Simulation summary

ZnCu₂SiSe₄ [Pmn2₁, orthorhombic] was studied in GW (G₀W₀@r2SCAN), where its theoretical least direct gap equals 1.77 eV, its theoretical band gap with spin-orbit coupling equals 1.75 eV and its theoretical least direct gap with spin-orbit coupling equals 1.75 eV. In experiments on it, the smallest direct gap is 2.35 eV (wurtz-stannite, 300 K) and the band gap is 2.2 eV (orthorhombic, wurtzite-derived). LiCm₂IrO₆ [P2₁/c, monoclinic] was studied in r²SCAN, where its field gradient Vzz (Li) equals -0.09 ×10²¹ V/m², its field gradient Vzz (Ir) equals 18.5 ×10²¹ V/m² and its field gradient's asymmetry (Ir) equals 0.44. the AlGaSb (Al content 81.25%)/InAsSb (Sb content 31.25%) heterojunction (substrate: InAs₀.₆₈₇₅Sb₀.₃₁₂₅(001)) was studied in HSE06 with spin–orbit coupling, where its hole barrier from the first layer into the second equals -0.005 eV and its theoretical second layer's gap equals 0.073 eV. Within r²SCAN, the YRh₅/AlGaSb₂(110) contact is found to have an interface energy of -0.83 J/m². lanthanum platinum aluminum silicide (LaPtAl₂Si) [I4mm, tetragonal] was studied in r²SCAN, where its field gradient Vzz (Pt) equals -6.35 ×10²¹ V/m² and its field gradient's asymmetry (Pt) equals 0.00. Within r2SCAN+rVV10, Fm-3m TaN(100) grown on F-43m BAs(100) is found to have a shortest distance across of 1.54 Å and an interface dipole of -1.57 eV. A Gd dopant on a Sr site (Gd_Sr) in HfSrSi₃O₉ [P-6c2, hexagonal] (in the growth regime where the defect forms most readily) was studied in r2SCAN with HSE06 band edges, where its formation energy with Fermi level at valence band top (charge +1) equals -2.98 eV and its formation energy with Fermi level at valence band top (charge 0) equals 2.22 eV. Within r²SCAN, yttrium rhodium boride (YRh₄B₄) [P4₂/nmc, tetragonal] is found to have a lowest plasmon of 18.88 eV and a width of hyperbolic range of 0.00 eV.